bare molybdenum (110) substrate, band of the antisymmetric deformation of CH3 bonded to Al (2 modes per cell) at the reacting site after the step AlHMe2 → AlMe2* + H*, 1.1 nm² cell / PBEsol (remark: such values missed their lab check in r2SCAN+rVV10; the product may have lower forms) / mean harmonic wavenumber weighted by IR intensity: 1362 1/cm
a layer of atomic F on the Cu(100) surface, 10.2 F atoms/nm² / RPBE on rescaled rev-vdW-DF2 geometries (remark: the same calculation in rev-vdW-DF2 missed its lab check on pure metals) / average binding energy per F with μ_F = E(HF, g) − ½ E(H2, g), negative if exothermic: 0.08 eV
CuAl2 in I4/mcm, cleavage on the (101) plane, C16 structure, cut between atomic planes 1.20 Å apart, with Al outermost on both sides / r²SCAN / broken-bond density: 52.2 per nm² / constrained (uniaxial-strain) modulus M normal to the plane: 177 GPa
a Si vacancy near the interface of SiO2 on 4H-SiC(11-20), 6.8 Å into the 4H-SiC from interface 1, at a site bonded to 4 C / HSE06 (remark: one site in one model; the defect moves or rebonds away from this site; this method missed its lab check) / C-13 Fermi contact hyperfine constant A_iso of the most spin-polarized atom, charge state 0: 63.2 MHz
amorphous phase of In-Ga-Zn-O with 1:3:6 cation stoichiometry, O atom (bonded to 1 In and 3 Zn; 2.82 Å from the defect) at an O vacancy holding two H (charge 0; as two H on metals; the missing O was bonded to 4 Zn; nearest metals Zn at 1.8 Å, Zn at 2.1 Å, Zn at 2.4 Å, Zn at 2.8 Å and Ga at 3.4 Å) / r²SCAN (remark: such values missed their lab check; a learned potential made the glass; the sign means little, as η is near 1) / ¹⁷O quadrupolar coupling constant C_Q: -1.34 MHz / electric field gradient asymmetry parameter: 0.92
(2×1)-reconstructed germanium (100) surface with one chlorine atom bonded to each dimer atom, one impact of a neutral 25 eV Ar atom, incident along the normal, on a line that passes 0.90 Å from Cl 2.0 Å above the top and 0.65 Å from Ge at the top, slab at 0 K, depths below the host's highest atom, negative above it / r²SCAN molecular dynamics (remark: one trajectory, not a mean) / ΔE_pot at 37.5 fs: 2.66 eV / ΔE_pot at 48.2 fs: 2.02 eV / ΔE_pot at 70.5 fs: 7.28 eV / ΔE_pot at 116.8 fs: 10.30 eV / ΔE_pot at 137.2 fs: 10.64 eV / ΔE_pot at 179.8 fs: 14.02 eV
wet-etch step in which aqueous H2F3⁻ breaks the Si-O bond of the SiO2 cluster model Si(OH)F2-OSi(OH)3, 3 further explicit waters, etchant at 1 mol/L, an alternative to the lowest path found, associative path / ωB97M-V/C-PCM//B3LYP-D4 (remark: this method missed its lab check) / Gibbs free energy barrier at 25 °C (largest rise from the reactants or any preceding minimum): 32.1 kJ mol⁻¹
HfO2 on Si(001), O atom (bonded to 1 Si at 1.64 Å and 1 Sb at 2.02 Å with an angle of 144°; bonded to the added Sb; 0.3 Å into the amorphous HfO2 from the interface) at a Si dangling bond (backed by two Si and one O) with Sb in place of the Si (charge 0; 0.1 Å into the Si from the interface) in a stack / r²SCAN ΔSCF on HSE06 geometries (remark: atoms' shifts narrowly missed their lab check; one small model of the interface) / O 1s chemical shift relative to the same atom in the absence of the defect: -0.80 eV
boron nitride, primary knock-on boron atom, hexagonal BN structure, bonded to 3 N, 192-atom cell at 0 K, at r2SCAN+rVV10's lattice, kicked about 3° off [10-10], 59° from pointing at a bonded neighbour, on a line that passes 0.1 Å from the N atom 2.9 Å ahead, one trajectory after a recoil of 67.5 eV / r²SCAN molecular dynamics / distance of the primary knock-on atom (PKA) from its initial position at 23.33 fs: 1.96 Å / distance of the primary knock-on atom (PKA) from its initial position at 35.21 fs: 1.40 Å / distance of the primary knock-on atom (PKA) from its initial position at 50.65 fs: 0.19 Å / distance of the primary knock-on atom (PKA) from its initial position at 77.15 fs: 0.23 Å / distance of the primary knock-on atom (PKA) from its initial position at 115.13 fs: 0.41 Å / distance of the primary knock-on atom (PKA) from its initial position at 171.07 fs: 0.30 Å
amorphous In-Ga-Zn oxide (In:Ga:Zn = 2:2:1), H atom (of a hydroxyl; nearest O at 0.989 and 1.80 Å; its O has In at 2.32 Å (which has 6 O), In at 2.34 Å (5 O), In at 2.35 Å (6 O)) at interstitial H (charge +1; as a hydroxyl; nearest metals In at 2.7 Å, Zn at 2.9 Å, In at 3.0 Å, Zn at 3.0 Å and In at 3.0 Å) / LAK on r²SCAN geometries (remark: such values missed their lab check, which had only other elements; a learned potential made the glass; includes a lasting rearrangement of the glass) / ²H C_Q: 0.221 MHz / electric field gradient asymmetry parameter: 0.02
reaction Ni(EtCp)2* + H* → Ni(EtCp)* + EtCpH* on Ni/Si-terminated NiSi(010) (axes b < a < c), EtCpH: 1-ethylcyclopentadiene / optB88-vdW//rev-vdW-DF2 (remark: this method puts whole depositions too far uphill) / reaction energy at infinite separation of the adsorbed species: -2.36 eV
amorphous phase of In-Ga-Zn-O with 2:3:1 cation stoichiometry, Zn atom (bonded to 4 O; 2.28 Å from the defect) at interstitial H (charge -1; as a hydroxyl; nearest metals Zn at 2.3 Å, Zn at 2.4 Å, Ga at 2.5 Å, Ga at 2.6 Å and Zn at 2.7 Å) / r²SCAN (remark: not checked against measurements; a learned potential made the glass; metals trap two of the electrons, and in HSE06 such forms are almost never as stable as charge +1; without the cell's charged background, about 0.2 eV higher per unit of positive charge; with the core hole its sign may differ) / Zn 1s binding energy shift without final-state effects, relative to the Zn average in the defect-free film: -0.07 eV / initial-state contribution to the Zn 1s binding energy shift, referenced to the same atom with no defect present: 0.07 eV
amorphous ternary oxide containing indium and gallium in a mole ratio of 1 to 1, O atom (bonded to 3 Ga; 2.46 Å from the defect) at an O vacancy with one H 3.0 Å away (charge +1; as H on metal; the missing O was bonded to 2 In and 2 Ga; the metals nearest to the vacant site are In at 2.2 Å, Ga at 2.4 Å, Ga at 2.4 Å, In at 2.8 Å and Ga at 3.4 Å) / LAK on r²SCAN geometries (remark: such values missed their lab check; a learned potential made the glass) / ¹⁷O quadrupolar coupling constant C_Q: 6.27 MHz
electron-induced charge-separating dissociation of the isolated Fe(CO)3(pyridine) complex into Fe(CO)3⁻ and pyridine⁺, with the electron scattered, py: pyridine / r²SCAN-D4//ωB97X-D3(BJ) (remark: not checked against measurements; a ground state's spin is unsure) / thermochemical threshold at 0 K: 8.43 eV
amorphous phase of In-Ga-Zn-O with 3:1:1 cation stoichiometry, O atom (bonded to 2 In, 1 Ga and 1 Zn; 3.91 Å from the defect) at interstitial H (charge -1; as H on metal; nearest metals In at 1.8 Å, In at 2.3 Å, In at 2.7 Å, In at 3.0 Å and Ga at 3.2 Å) / r²SCAN (remark: such values missed their lab check; a learned potential made the glass; usually not the lowest form at this charge) / ¹⁷O quadrupolar coupling constant C_Q: 3.11 MHz / electric field gradient asymmetry parameter: 0.52
GaN(10-10) surface with each top-layer Ga capped by one NH2 and each top-layer N by one H, band of the Hf-N stretch of NH bonded to Ga and Hf (mixed with the Ga-N stretch of NH bonded to Ga and Hf; one mode per cell) at the reacting site after the step N-H* + HfCl4 → N-HfCl3* + HCl, 1.0 nm² cell / rev-vdW-DF2 (remark: the product may have lower forms) / ⟨d⟩ of the stretching bonds: 1.957 Å
zinc-blende InP in F-43m, Se on P's site next to a vacancy of P, charge +1, spin 1/2, about C1 symmetry, nucleus: P with 4 In at 2.54 to 2.57 Å, 6.46 Å from the atom with the most spin / PBEsol on HSE06 geometries (remark: this charge is never the stable one; the isotropic part lacks core polarization; in a test radical the isotropic part was over 25% off the all-electron value) / isotropic ³¹P hyperfine coupling constant: 134 MHz / ³¹P dipolar HFC A_dip (A∥ = A_iso + 2A_dip): 16.0 MHz
single C adatom on the Os(0001) surface / transition-state theory on PBEsol with r²SCAN+rVV10's prefactor (remark: the same calculation in r2SCAN+rVV10 missed its lab check on barriers) / hop frequency per pathway in the easiest direction at 25 °C: 0.0047 s⁻¹ / hop frequency per pathway in the easiest direction at 100 °C: 5.8 s⁻¹ / hop frequency per pathway in the easiest direction at 250 °C: 20000 s⁻¹ / hop frequency per pathway in the easiest direction at 400 °C: 1.8e+06 s⁻¹
sphalerite-type ZnS(110) with a 2:1 mix of molecular and dissociated (SH + H) H2S, totaling one molecule per surface Zn, band of the bend of SH bonded to three Zn (the lower in wavenumber of 2 such; one mode per cell) at the reacting site after the step S-H* + HfCl4 → S-HfCl3* + HCl, 1.2 nm² cell / PBEsol (remark: not checked against measurements; the product may have lower forms; less sure, as it couples to atoms that were held) / out-of-plane IR intensity per cell: 0.0 km/mol
O-adsorbed ZrN(100) (θ = 19.1 O/nm², initially adsorbate-free surface), 0.84 nm² cell / r²SCAN+rVV10 (remark: a rebuilt layer, which a real surface needn't reach; the slab may be too thin) / mean QTAIM (Bader) atomic charge of added O bonded to 3 Zr: -1.33 e / ⟨d(O–Zr)⟩ for added O bonded to 3 Zr: 2.109 Å
monoclinic ZrO2 in P21/c, Nb on Zr's site next to Si on Zr's site, in its lowest form at each charge / DD-r²SCAN (remark: not checked against measurements) / relaxation volume of the defect with charge 0: 0.5 Å3
slab model of the tetragonal ZrO2 (101) surface (P42/nmc, free-standing, 6 cation layers), indexed on a 3.6 × 3.6 × 5.2 Å cell, bare, doped with 1 Ce for Zr per 45 Å² cell, dopants in the second cation layer / one-shot HSE06 on r²SCAN+rVV10 orbitals and geometries (remark: not checked against measurements) / Ce solution energy with fluorite CeO2 as the Ce source and monoclinic ZrO2 as the sink: 0.226 eV per Ce
amorphous In-Ga-Zn oxide (In:Ga:Zn = 10:1:1), O atom (bonded to 4 In at 2.12 to 2.30 Å) (the lower in coupling of 2 such), defect-free, quenched sample 7 / r²SCAN (remark: such values missed their lab check; a learned potential made the glass) / ¹⁷O quadrupolar coupling constant C_Q: -2.74 MHz / electric field gradient asymmetry parameter: 0.34
Sr-substituted polar orthorhombic Hf0.5Zr0.5O2 with Sr on 3.12% of cation sites and 1.56% of the O sites vacant to compensate it, clamped to the polar phase's (001) plane at +1% biaxial strain, in its own lowest orientation, one quasi-random Zr16Hf15SrO63 cell / LDA (remark: not checked against measurements) / film energy relative to the polar orthorhombic phase (Pca2_1) film: -5.3 meV per formula unit